{"formula": "Co-Ni-Ga compound CoNiGa2", "sg": "#123", "case": "P4/mmm order with 11% unlike pairs", "xc": "r²SCAN", "DOS within ~0.4 eV of EF [states/eV per atom]": 0.473, "spin polarisation of the electronic states near the Fermi level [%]": 3.49, "largest on-site spin moment [μB]": 0.720}